Calculated properties

PBEsol at r2SCAN's lattice predicts that N on O's site next to a vacancy of La in rhombohedral LaAlO3 in R-3c (charge +1, C1 symmetry) has a mean distance from N to 2 O neighbours (for the defect's N) of 1.380 Å. RPBE at r2SCAN's lattice predicts that a N–Sr defect pair (N_O–Sr_Zr) in m-ZrO₂ (charge +3, at a 3-fold site of O, C1 symmetry) has a mean distance from N to 2 O neighbours (for the defect's N) of 1.286 Å.